Calculated properties

| Formula | Space group | Case | Functional | Remark | Calculated energy band gap [eV] | experiment |
|---|---|---|---|---|---|---|
| SrWO4 | Cmc21 | (110) facet, film thickness 7.5 Å | PBEsol | - | 3.4 | - |
| SrCaTe4 | P4/nbm | - | HSE06 | - | 0.8 | - |
| ZnCo3Te4O12 | P-1 | - | HSE06 | not the ground state | 3.8 | - |
| RbCuTe3 | C2/c | (001) surface, 7.7 Å film | HSE06 | - | 0.7 | - |
| Ga4SiGeTe2 | I-4 | - | LDA | - | 0.4 | - |
| V2CuNi | C2/m | - | PBEsol | - | 0.0 | - |
| HfPt4S4Se6 | C2/m | - | N12 | - | 0.3 | - |
| delta-PtBi2 | - | (010) facet, film thickness 10.2 Å | r2SCAN | - | 0.0 | bulk PtBi2 (phase not stated): band gap = 0 eV (a metal, no gap) |
| InGeTe3 | R-3 | - | rVV10 | doubtful: the gap is so narrow that the bands may be crossed or inverted | 0.1 | - |
| MnPbTeO6 | P312 | - | HLE16 | not the ground state | 0.8 | - |
| Sc4WRu5 | P4/mmm | (110) surface, 6.6 Å film | HSE06 | - | 0.0 | - |
| CaAg4P2 | P42/mnm | (001) facet, film thickness 6.1 Å | optB88-vdW | - | 0.0 | - |